- TiN(001)/YTaO₄(010): r²SCAN+rVV10 (remark: this method failed a lab check: a work of adhesion's change between two substrates) work of separation 0.74 J/m², work of adhesion (at most twice the metal's surface energy) 0.74 J/m², contact angle 126 degrees
- pyrochlore Bi₂Ir₂O₇(111) on ε-GaSe(0001): r²SCAN+rVV10 (remark: this method failed a lab check: work of separation) work of separation 0.79 J/m²
- Ni(001)/Y₂SiO₅(1̄11): r²SCAN+rVV10 (remark: this method failed a lab check: a work of adhesion's change between two substrates) work of separation 1.43 J/m², work of adhesion (at most twice the metal's surface energy) 1.43 J/m², contact angle 121 degrees
- cubic LaPb₃(110) on hexagonal SrAg₅(0001): r²SCAN+rVV10 work of separation 1.53 J/m², shortest distance across 2.84 Å, contact potential -0.40 eV